Computed values

WC run on 6R-CaSi2 [R-3m], As substituting for Si (site 1 of 2), 1 in 16 finished: density of states within about 0.4 eV of the Fermi energy = 0.250 states/eV per atom
r²SCAN run on Pd4SrBaAs4 [#12], neutral As monovacancy (V_As) (site 1 of 2), supercell size: 30 atoms finished: density of states within about 0.4 eV of the Fermi energy = 0.443 states/eV per atom